DFT results

Calculations on a neutral N vacancy (site 1 of 4) in Al2B5N7 in Cm (70-atom cell) with AK13 yield a total spin moment ms of the cell of 1 Bohr magnetons and a largest single-site spin moment (m_max) of 0.234 Bohr magnetons.

With r²SCAN+SOC, we obtain for a (110)-oriented surface of Na₂Tl₃Br₅ in C2/m, no. 12 (d_slab = 8.4 Å) a theoretical lowest direct bandgap of 3.263 eV.

Calculations on SrCaRuH₆ in F-43m, no. 216 with LDA yield a transverse acoustic velocity vT in polycrystalline form of 3.071 km/s and an elastic-constant Debye temperature TD of 461.4 K.

Calculations on neutral nitrogen on the phosphorus site (N_P) in Ga₃NP₂ in I-4m2, no. 119 (relative to the pure elements, supercell of 30 atoms) with r²SCAN yield an E_f of 0.15 eV.

With GGA-PBEsol, we obtain for a (11-20)-oriented surface of CoAg₂Cu in R3m, no. 160 (d_slab = 6.8 Å) a magnetization M of 0.43 Bohr magnetons per atom.

Calculations on NbMo₂ReS₈ in Pmm2, no. 25 with optB88-vdW yield an electronic density of states near the Fermi level (within about 0.4 eV) of 0.402 states/eV per atom.

With r²SCAN+D3(BJ)-ATM, we obtain for MgIn2VO6 in R3 (remark: doubtful: the cell's symmetry or starting geometry may have kept it from a lower structure) an electronic density of states near the Fermi level (within about 0.4 eV) of 0.264 states/eV per atom and an electron spin polarization in an energy window around EF of 99.99 %.

Calculations on AgCuCdGeSe₄ in C2, no. 5 with r²SCAN (remark: doubtful: the gap is so narrow that the bands may be crossed or inverted) yield a theoretical band gap of 0.11 eV.